Computed values

With HISS+SOC, we obtain for Ca1 La1 O6 Ta1 Zn1 (space group No. 8) (remark: without LO-TO splitting) a top zone-centre optical mode of 829 cm-1.